Calculated properties

We ran r²SCAN on Cu (Fm$\bar{3}$m) (constant hydrostatic P = −2 GPa, (111)[11$\bar{2}$] shear, other σ$_{ij}$ relaxed, stress and strain referenced to the state under P alone) and found that its smallest copper–copper separation at maximum stress between atoms that were neighbours at zero strain is 2.49 Å and its length of the longest original Cu–Cu bond at the stress maximum is 2.68 Å.